r2SCAN+rVV10 predicts that Eu8(CN)(CN2)3I9 (P3m1) has a magnetisation of 0.88 T. r²SCAN predicts that Sc5CoZn4 (P4/mmm) has a magnetisation of 0.030 T and a spin polarisation at Fermi level of 6 %. r²SCAN predicts that CrRu2Zn2 (I4/mmm) has a magnetisation of 0.18 T and a spin polarisation at Fermi level of 44 %. r2SCAN+U gives Li4CuWO6 (C2) a magnetisation of 0.11 T.